Computed values

1. Tl3NpI8 (C222): r²SCAN+U Tl-6s N(EF) per eV per Tl atom 0.37, Tl-6p N(EF) per eV per Tl atom 0.085, Np-6d N(EF) per eV per Np atom 0.098, Np-5f N(EF) per eV per Np atom 0.11, I-5p N(EF) per eV per I atom 0.31
2. Zn5Sr (Cmcm, orthorhombic): r2SCAN meta-GGA Sr-4d N(EF) per eV per Sr atom 0.72, Zn-3d N(EF) per eV per Zn atom 0.007
3. Ga9Zn2Y3 (Immm, orthorhombic): r2SCAN meta-GGA Y-4d N(EF) per eV per Y atom 0.40, Zn-3d N(EF) per eV per Zn atom 0.010, Ga-4s N(EF) per eV per Ga atom 0.039, Ga-4p N(EF) per eV per Ga atom 0.15
4. Al3Au9Sr2 (C2/c, monoclinic): r2SCAN meta-GGA Sr-4d N(EF) per eV per Sr atom 0.39, Au-5d N(EF) per eV per Au atom 0.090, Al-3p N(EF) per eV per Al atom 0.51
5. Y8GaAl2 (C2/m): r2SCAN meta-GGA Y-4d N(EF) per eV per Y atom 0.92, Ga-4s N(EF) per eV per Ga atom 0.018, Ga-4p N(EF) per eV per Ga atom 0.38, Al-3p N(EF) per eV per Al atom 0.24
6. ZnCu3Sr2As4 (P-4m2, tetragonal): r2SCAN meta-GGA Sr-4d N(EF) per eV per Sr atom 0.068, Cu-3d N(EF) per eV per Cu atom 0.085, Zn-3d N(EF) per eV per Zn atom 0.003, As-4s N(EF) per eV per As atom 0.021, As-4p N(EF) per eV per As atom 0.20
7. ZrSc3As4 (Cmmm, orthorhombic): r2SCAN meta-GGA Sc-3d N(EF) per eV per Sc atom 0.29, Zr-4d N(EF) per eV per Zr atom 0.58, As-4s N(EF) per eV per As atom 0.003, As-4p N(EF) per eV per As atom 0.078
8. Sc4AsP3 (Cmmm): r2SCAN meta-GGA Sc-3d N(EF) per eV per Sc atom 0.12, As-4s N(EF) per eV per As atom 0.00, As-4p N(EF) per eV per As atom 0.090, P-3p N(EF) per eV per P atom 0.077